Computed values

[HSE06] monoclinic C2H2NI [C2/m, No. 12]: theoretical E_g = 3.38 eV
[r²SCAN+rVV10] Li3Ti3Cl14 [P1] (remark: the magnetic order is undecided): net magnetization = 0.05 μB/atom
[r2SCAN] KBaCo2O6 [Pmc21]: mean atomic volume = 15.1 Å³/atom
[r2SCAN] trigonal BBe2F2KO3 [P321, No. 150]: net magnetization = 0.00 μB/atom
[r²SCAN+rVV10] monoclinic La2Se3SnTh [Cc, No. 9]: formation energy per atom = -1.81 eV atom⁻¹
[r2SCAN] Cs3Au3As2 [R-3m]: net magnetization = 0.00 μB/atom
[r2SCAN] SrSmAl8 [P4/mmm]: mass density = 3.57 g/cm³, ΔE vs. competing phases = 53 meV/atom, DOS(E_F) = 0.46 per eV per atom
[r2SCAN] orthorhombic OsSSe [Pca2_1, No. 29]: formation energy per atom = -0.36 eV atom⁻¹
[r2SCAN] orthorhombic NiP2Rb2 [Pmma, No. 51]: mass density = 3.27 g/cm³, ΔE vs. competing phases = 50 meV/atom, cohesive energy of the solid = 3.10 eV atom⁻¹
[r²SCAN+rVV10] tetragonal F6Li2Ru [P4_2/mnm, No. 136]: mass density = 4.01 g/cm³, ΔE vs. competing phases = -60 meV/atom, cohesive energy of the solid = 4.29 eV atom⁻¹
[r2SCAN] tetragonal Cs2F5Y [P4/mmm, No. 123]: mass density = 3.70 g/cm³, ΔE vs. competing phases = 51 meV/atom, cohesive energy of the solid = 4.91 eV atom⁻¹
[DD-r²SCANH with spin-orbit coupling] monoclinic BaN9PSi5 [Cm, No. 8]: lowest direct band-to-band transition energy minus band gap in DD-r2SCANH = 0.25 eV
[r2SCAN] BaCo2Ga4 [P4/mmm], no spin: mean atomic volume = 19.1 Å³/atom
[PBE] hexagonal AsCrRh [P-62m, No. 189]: net magnetization = 0.00 μB/atom
[rev-vdW-DF2] monoclinic I2Pb3S2 [C2/m, No. 12]: mean atomic volume = 32.4 Å³/atom
[r²SCAN+rVV10] trigonal AlKMo2O8 [P-3m1, No. 164]: formation energy per atom = -2.45 eV atom⁻¹
[r2SCAN] monoclinic As3Hg2Li5Se12 [Pc, No. 7]: formation energy per atom = -0.55 eV atom⁻¹
[r²SCAN linear response, mean field] tetragonal Bi3Ca2K3Mn [P4/nmm, No. 129], transition: Néel: mean-field Néel temperature T_N from linear-response theory = 457 K
[r²SCAN+rVV10] orthorhombic As4Cd3Cs2Ge [C222, No. 21]: mass density = 5.65 g/cm³, ΔE vs. competing phases = 39 meV/atom, cohesive energy of the solid = 2.58 eV atom⁻¹
[r²SCAN+rVV10] triclinic FH3KO4P [P1, No. 1]: mass density = 2.17 g/cm³, cohesive energy of the solid = 4.32 eV atom⁻¹
[r2SCAN] orthorhombic O3PbSi [Pcca, No. 54]: formation energy per atom = -2.29 eV atom⁻¹; vs experiment: O3PbSi (phase not stated): formation enthalpy -1145.7 kJ/mol, or -2.3749 eV/atom (298 K)
[r2SCAN] trigonal F4LuNa [P3, No. 143]: theoretical direct band gap = 8.09 eV
[HSE06] tetragonal CaO6Ta2 [P4/mmm, No. 123]: theoretical E_g = 3.58 eV; vs experiment: CaO6Ta2 (phase not stated): band gap 4.0 eV
[PBE] trigonal Ag3CsSe2 [P-3m1, No. 164]: net magnetization = 0.00 μB/atom